Calculated properties

| compound | space group | system | functional | remark | result |
|---|---|---|---|---|---|
| Mo3Al | Pm-3n | Re on Mo's site | r2SCAN | - | partial charge on rhenium from Bader analysis -1.64 e; μ(Re) 0 μB; Ω_rel -1.2 Å3; shortest rhenium-molybdenum distance 2.48 angstrom; shortest rhenium-aluminum distance 2.75 angstrom |
| interstitially incorporated Re in amorphous Pd₈₀Si₂₀ | - | initially placed in the largest voids and relaxed, averaged over sites | r2SCAN | a learned potential made the glass | Bader effective charge of Re at its stable site, positive for electron loss 0.28 e; volume of the Bader basin of Re at its resting site 15.6 Å3; Re magnetic moment at the energy minimum 0 μB; dNN of Re at its relaxed site 2.44 angstrom |
| interstitially incorporated Re in amorphous Ta₅₀C₂₅N₂₅ | - | initially placed in the largest voids and relaxed, averaged over sites | r2SCAN | a learned potential made the glass | Re Bader charge in the transition state for the lowest-barrier migration hop -0.05 e; VB(Re) at the TS of the lowest-Ea hop 18.2 Å3; magnetic moment on Re at the transition state for the lowest-energy-barrier hop 0 μB; distance between Re and the closest neighboring atom at the saddle point of the lowest-barrier jump 2.00 angstrom |
| Ti₂CN | I4₁/amd, #141 | Re incorporated on the Ti sublattice (Re_{Ti}), chemically ordered alloy | r2SCAN | - | partial charge on rhenium from Bader analysis 1.34 e; μ(Re) 0 μB; Ω_rel 0.1 Å3; shortest rhenium-carbon distance 2.04 angstrom; shortest rhenium-nitrogen distance 2.16 angstrom |